DFT results

rev-vdW-DF2 predicts that NbW₂MoS₅Te₃ (space group Pm, No. 6) ((001) in-plane biaxial strain of -3%) has a N(E) within ~0.4 eV of EF of 0.356 states/eV per atom, an elastic strain energy of 22.94 meV per atom and an average of the two in-plane principal stresses (tension taken as positive) of -6.279 GPa.